## Ca5Al9 (R-3m), (0001) surface
DFT (r2SCAN) results
surface energy: 0.70 J/m²

## monoclinic Ca4AsI5 (C2/m)
DFT (r2SCAN) results
shear modulus: 13 GPa
Young's modulus: 32 GPa